DFT results

Fm-3m CoSi2(111) on Fdd2 Ba3P4(010) by r2SCAN+rVV10 with HSE06 band edges (remark: this method failed a lab check: a barrier's change between two metals on one substrate) => electron injection barrier 0.666 eV, hole injection barrier 0.404 eV